bare TiN(100), ordered monolayer of the phosphonic acid C6H6F9O3P (R-PO(OH)2 → RPO3H* + ½ H2, R = 1H,1H,2H,2H-perfluorohexyl), 2.8 molecules per nm², 1 per cell by BEEF-vdW on rev-vdW-DF2 geometries (remark: this kind of calculation missed its lab check; such changes were mostly too negative) -> Φ_coated − Φ_uncoated 0.65 eV
non-crystalline In–Ga–Zn oxide with [In]:[Ga]:[Zn] = 1:3:6, O atom (bonded to 2 Ga and 1 Zn; 3.21 Å from the defect) at an O vacancy with one H 3.7 Å away (charge -1; as H on metal; the missing O was bonded to 1 Ga and 3 Zn; the metals nearest to the vacant site are Ga at 1.3 Å, Ga at 1.7 Å, Zn at 2.3 Å, Zn at 3.3 Å and Zn at 3.4 Å) by r²SCAN (remark: not checked against measurements; a learned potential made the glass; metals trap two of the electrons, and in HSE06 such forms are almost never as stable as charge +1; without the cell's charged background, about 0.2 eV higher per unit of positive charge; with the core hole its sign may differ) -> initial-state chemical shift of the O 1s binding energy from its mean in the defect-free film 0.69 eV, initial-state chemical shift of the O 1s XPS binding energy from the same atom's defect-free value 0.15 eV
InSb (F-43m) with Si on 6.25% of the Sb sites (9.0×10²⁰ cm⁻³), periodic array of neutral dopants, at the undoped r2SCAN+rVV10 lattice, no spin-orbit coupling by TASK on r²SCAN geometries (remark: the same calculation in HSE06 missed its lab check) -> Burstein–Moss shift of the undoped host at the same hole concentration in the rigid-band approximation 0.624 eV, optical mass m_opt of the pristine host in the rigid-band approximation (RBA) at equivalent hole doping 0.387 m₀, bare plasma energy for the same number of holes in the rigid bands of the undoped host 1.79 eV
reaction Rh(C2H4)2(acac)* → Rh(CH3C(O)CHC(CH2)O)(C2H4)2* + H* on Rh(111) precovered with 10.2 H per nm², 1.57 nm² cell, acac: acetylacetonate by optB88-vdW//rev-vdW-DF2 (remark: the same calculation in rev-vdW-DF2 missed its lab check on clean surfaces' barriers) -> Ea from the adsorbed reactant 0.61 eV, difference in gas-referenced transition-state energy between the covered and clean surfaces (covered − clean) 0.38 eV
AlN(0001) with three F for every four top Al atoms, recoil ejection of AlF from the surface, COM kick to AlF along the outward normal, E_recoil = 13.59 eV, 3 Al-N bonds to slab, group's Al at depth 1.67 Å from topmost atom, A_cell = 1.00 nm², T = 0 K, one run by r²SCAN molecular dynamics -> potential energy change at 7.2 fs 1.47 eV, potential energy change at 14.85 fs 4.22 eV, potential energy change at 23.82 fs 7.17 eV, potential energy change at 36.22 fs 10.11 eV, potential energy change at 55.01 fs 10.67 eV, potential energy change at 77.46 fs 10.29 eV
the gas-phase ligand exchange SiH(CH3)3 + SiH4 → SiH2(CH3)2 + SiH3CH3 by transition-state theory with Eckart tunneling on PW6B95-D3(BJ)//ωB97X-D3(BJ) (remark: not checked against measurements) -> log10 of the high-pressure-limit rate constant (cm³ molecule⁻¹ s⁻¹) at 100 °C -52.6, log10 of the high-pressure-limit rate constant (cm³ molecule⁻¹ s⁻¹) at 200 °C -44.3, log10 of the high-pressure-limit rate constant (cm³ molecule⁻¹ s⁻¹) at 300 °C -38.9, log10 of the high-pressure-limit rate constant (cm³ molecule⁻¹ s⁻¹) at 400 °C -35.1
trimolybdenum silicide (Mo3Si) (space group Pm-3n), interstitial ruthenium atom (Ru_{i}) by r²SCAN (remark: not checked against measurements) -> Ru defect formation energy (reference: elemental bulk Ru) 6.01 eV
amorphous indium gallium oxide with an atomic In:Ga ratio of 2:1, Ga atom (neighbours O at 1.87, 1.90, 1.93 and 2.06 Å; H at 1.75 Å; nearest metal In at 3.17 Å; 1.75 Å from the defect) at an O vacancy holding two H (charge +2; as one H on metal and a hydroxyl; the missing O was bonded to 1 In and 2 Ga; nearest metals Ga at 1.8 Å, Ga at 2.0 Å, In at 2.6 Å, In at 3.3 Å and In at 3.3 Å) by r²SCAN ΔSCF (remark: not checked against measurements; a learned potential made the glass; includes a lasting rearrangement of the glass; without the cell's charged background, about 0.2 eV higher per unit of positive charge) -> Ga 2p chemical shift in binding energy, referenced to the average of all Ga sites in the defect-free film -0.01 eV